Within rev-vdW-DF2, Sc2Ge2Te5 (P-3m1) (-0.5% biaxial strain in the (11-20) plane) is found to have a calculated band gap of 0.61 eV. Within LDA, AlB5N6 (P-6m2) (remark: doubtful: it includes the strain energy of another functional's geometry) is found to have an energy of formation of -1.20 eV/atom. Within PW91, rhombohedral aluminum carbide is found to have a hole mass (harmonic mean over directions) of 0.724 m_e. orthorhombic K₄Cl₃Br (#47) ((010) biaxial strain, ε = -1.2%) was studied in WC, where its calculated smallest direct gap equals 4.706 eV. Within PET-MAD-S 1.6 (machine-learned potential), Rh2O3(II)-type indium oxide ((100) biaxial strain, ε = -0.5%) is found to have an energy relative to the unstrained cell of 0.535 meV/atom and a mean in-plane stress, positive in tension of -1.396 GPa. Within PBEsol, PtPd2NiSi4 (Pm) is found to have a volume of 14.0 Å³/atom. HfZrTi2N2 (P21) (-3.6% biaxial strain in the (010) plane) was studied in PET-OMat-S (machine-learned potential), where its volume equals 13.9 Å³/atom. monoclinic InAlO₃ (#8) was studied in SevenNet-l3i5 (machine-learned potential), where its volume equals 11.6 Å³/atom. tetragonal W₃MoO₁₂ (#99) ((001) biaxial strain, ε = +0.8%) was studied in PBE, where its mean in-plane stress, positive in tension equals 3.299 GPa. rhombohedral CaPdF₆ (#148) ((0001) plane strained biaxially by -3%, remaining dimensions unchanged) was studied in PBE, where its calculated smallest direct gap equals 2.258 eV. rhombohedral K₄ZnP₂ (#166) ((0001) biaxial strain, ε = +1%) was studied in r²SCAN, where its energy relative to the unstrained cell equals 0.900 meV/atom and its mean in-plane stress, positive in tension equals 0.408 GPa. Within GFN1-xTB (tight binding), CSi7 (Cm) (-0.75% biaxial strain in the (001) plane) is found to have a volume of 18.7 Å³/atom.